r2SCAN-D4//ωB97X-D3(BJ) predicts that the gas-phase dissociative ionization e⁻ + BHFCl → BHCl + F⁺ + 2 e⁻ (remark: not checked against measurements) has a thermochemical threshold energy at 0 K of 24.58 eV.
B2GP-PLYP-D3(BJ)//ωB97X-D3(BJ) gives the gas-phase dissociative electron attachment e⁻ + Zn(NEt2)2 → Zn(NEt2)⁻ + NEt2 (remark: not checked against measurements) a thermochemical threshold energy at 0 K of 1.89 eV.
CCSD(T)//ωB97X-D3(BJ) gives the gas-phase dissociative electron attachment e⁻ + nBuNH2 → nBu⁻ + NH2 (parent molecule: butylamine) (remark: not checked against measurements) a thermochemical threshold energy at 0 K of 3.57 eV.
B2GP-PLYP-D3(BJ)//ωB97X-D3(BJ) predicts that the gas-phase ion-pair formation e⁻ + Zn(dmae) → Zn⁺ + dmae⁻ + e⁻ (dmae: 2-dimethylaminoethoxo) (remark: not checked against measurements) has a thermochemical threshold energy at 0 K of 9.28 eV.
B2GP-PLYP-D3(BJ)//ωB97X-D3(BJ) gives the gas-phase ion-pair formation e⁻ + WO2(NMe2) → WO(NMe2)⁺ + O⁻ + e⁻ (remark: not checked against measurements; a ground state's spin is unsure) a thermochemical threshold energy at 0 K of 13.32 eV.
B2GP-PLYP-D3(BJ)//ωB97X-D3(BJ) gives the gas-phase ion-pair formation e⁻ + MoCp2(OH)2 → MoCp(OH)2⁺ + Cp⁻ + e⁻ (remark: not checked against measurements; a ground state's spin is unsure) a thermochemical threshold energy at 0 K of 7.08 eV.
r2SCAN-D4//ωB97X-D3(BJ) gives the gas-phase dissociative ionization e⁻ + CHFBrI → CHFI + Br⁺ + 2 e⁻ a thermochemical threshold energy at 0 K of 14.45 eV.
CCSD(T)//ωB97X-D3(BJ) gives the gas-phase dissociative ionization e⁻ + Mo(O2CH) → Mo + O2CH⁺ (rearranged) + 2 e⁻ (remark: not checked against measurements) a thermochemical threshold energy at 0 K of 11.23 eV.
ωB97M-V//ωB97X-D3(BJ) gives the gas-phase dissociative electron attachment e⁻ + MoCl(NMe2) → MoCl⁻ + NMe2 (remark: not checked against measurements; a ground state's spin is unsure) a thermochemical threshold energy at 0 K of 1.80 eV.
B2GP-PLYP-D3(BJ)//ωB97X-D3(BJ) gives ion-pair production in the gas phase (e + Co(O2CH)2 → Co(O2CH)⁺ + O2CH⁻ + e) (remark: not checked against measurements) a thermochemical threshold energy at 0 K of 9.02 eV.
r2SCAN-D4//ωB97X-D3(BJ) predicts that the gas-phase dissociative ionization e⁻ + GeMeEt → GeMe⁺ + C2H5 + 2 e⁻ (remark: not checked against measurements) has a thermochemical threshold energy at 0 K of 9.46 eV.
PBE0-D3(BJ)//ωB97X-D3(BJ) gives the gas-phase dissociative electron attachment e⁻ + MoCl(NCMe)2 → Mo(NCMe)2 + Cl⁻ (NCMe: acetonitrile) (remark: not checked against measurements) a thermochemical threshold energy at 0 K of 1.08 eV.
CCSD(T)//ωB97X-D3(BJ) predicts that the gas-phase dissociative ionization e⁻ + LaCl2(OMe) → LaCl2⁺ + OCH3 + 2 e⁻ (remark: not checked against measurements) has a thermochemical threshold energy at 0 K of 11.01 eV.
r2SCAN-D4//ωB97X-D3(BJ) predicts that the gas-phase dissociative ionization e⁻ + IrMeCl2 → IrCl2 + CH3⁺ + 2 e⁻ (remark: not checked against measurements) has a thermochemical threshold energy at 0 K of 12.51 eV.
PBE0-D3(BJ)//ωB97X-D3(BJ) predicts that the Ir(NH2)⁺ + F + 2e⁻ channel in electron ionization of gaseous IrF(NH2) (remark: not checked against measurements; a ground state's spin is unsure) has a thermochemical threshold energy at 0 K of 12.61 eV.
r2SCAN-D4//ωB97X-D3(BJ) gives the gas-phase ion-pair formation e⁻ + SnCl2(NCMe) → SnCl(NCMe)⁺ + Cl⁻ + e⁻ (NCMe: acetonitrile) (remark: not checked against measurements) a thermochemical threshold energy at 0 K of 6.46 eV.
ωB97M-V//ωB97X-D3(BJ) gives the gas-phase dissociative electron attachment e⁻ + Si(NMe2)(OEt) → Si(NMe2) + OEt⁻ (remark: not checked against measurements) a thermochemical threshold energy at 0 K of 3.04 eV.
B2GP-PLYP-D3(BJ)//ωB97X-D3(BJ) predicts that the gas-phase ion-pair formation e⁻ + AlHMeCl → AlHMe⁺ + Cl⁻ + e⁻ (remark: not checked against measurements) has a thermochemical threshold energy at 0 K of 8.20 eV.
ωB97M-V//ωB97X-D3(BJ) predicts that the gas-phase dissociative ionization e⁻ + nBuNH2 → nPr⁺ (rearranged) + CH2NH2 + 2 e⁻ (parent molecule: butylamine) has a thermochemical threshold energy at 0 K of 10.50 eV.
ωB97M-V//ωB97X-D3(BJ) predicts that the dissociative attachment process e + WOCl4(AsH3) → Cl⁻ + WOCl3(AsH3) in the gas phase (remark: not checked against measurements) has a thermochemical threshold energy at 0 K of -1.18 eV.
ωB97M-V//ωB97X-D3(BJ) predicts that the gas-phase dissociative electron attachment e⁻ + Rh(CO)(NO) → Rh(NO)⁻ + CO (remark: not checked against measurements) has a thermochemical threshold energy at 0 K of 0.92 eV.
ωB97M-V//ωB97X-D3(BJ) predicts that the gas-phase dissociative ionization e⁻ + GeCl4(NMe3) → GeCl4 + NMe3⁺ + 2 e⁻ (remark: not checked against measurements) has a thermochemical threshold energy at 0 K of 7.97 eV.
B2GP-PLYP-D3(BJ)//ωB97X-D3(BJ) predicts that the gas-phase ion-pair formation e⁻ + Co(allyl)(CO)2 → Co(CO)2⁺ + allyl⁻ + e⁻ (remark: not checked against measurements) has a thermochemical threshold energy at 0 K of 10.18 eV.
B2GP-PLYP-D3(BJ)//ωB97X-D3(BJ) predicts that the gas-phase dissociative ionization e⁻ + HfBr4 → HfBr3 + Br⁺ + 2 e⁻ (remark: not checked against measurements) has a thermochemical threshold energy at 0 K of 16.30 eV.
B2GP-PLYP-D3(BJ)//ωB97X-D3(BJ) predicts that the gas-phase ion-pair formation e⁻ + ZrH3Cl → ZrH3⁺ + Cl⁻ + e⁻ (remark: not checked against measurements) has a thermochemical threshold energy at 0 K of 9.24 eV.
r2SCAN-D4//ωB97X-D3(BJ) predicts that the gas-phase dissociative electron attachment e⁻ + RuCpEt(CO)2 → RuCpEt(CO)⁻ (rearranged) + CO (remark: not checked against measurements) has a thermochemical threshold energy at 0 K of 1.00 eV.
PBE0-D3(BJ)//ωB97X-D3(BJ) predicts that the CO⁺ + Mo(CO)(NO) + 2e⁻ fragmentation channel of gas-phase Mo(CO)2(NO) under electron impact (remark: not checked against measurements; a ground state's spin is unsure) has a thermochemical threshold energy at 0 K of 15.79 eV.
CCSD(T)//ωB97X-D3(BJ) gives the gas-phase dissociative ionization e⁻ + SiH2(OtBu) → SiH2⁺ + OtBu + 2 e⁻ (remark: not checked against measurements) a thermochemical threshold energy at 0 K of 12.90 eV.
r2SCAN-D4//ωB97X-D3(BJ) gives the gas-phase dissociative electron attachment e⁻ + LaFCl2 → LaFCl + Cl⁻ (remark: not checked against measurements) a thermochemical threshold energy at 0 K of 1.71 eV.
CCSD(T)//ωB97X-D3(BJ) gives the reaction CF3NO(g) + e⁻ → CF3⁻(g) + NO⁺(g) + e⁻ (parent molecule: trifluoronitrosomethane) (remark: not checked against measurements) a thermochemical threshold energy at 0 K of 9.16 eV.
PBE0-D3(BJ)//ωB97X-D3(BJ) gives the gas-phase dissociative ionization e⁻ + Ru(EtCp)Me(CO) → Ru(EtCp)(CO) + CH3⁺ + 2 e⁻ (remark: not checked against measurements) a thermochemical threshold energy at 0 K of 12.46 eV.
r2SCAN-D4//ωB97X-D3(BJ) gives the gas-phase dissociative ionization e⁻ + CoI → Co + I⁺ + 2 e⁻ (remark: not checked against measurements; includes a large, rough spin-orbit shift) a thermochemical threshold energy at 0 K of 13.18 eV.